Computed values

Q: What does DFT-r2SCAN give for BeCdO2 (space group Pna21, orthorhombic)?
A: The electron effective mass along b is 0.31 m₀, the electron m* (∥ c) is 0.35 m₀ and the effective electron mass in the a direction is 0.38 m₀.

Task: estimate the DFT-r2SCAN result for PuCuPb2O8 (space group C2/m, monoclinic).
Answer: magnetic moment per atom 0.00 Bohr magnetons per atom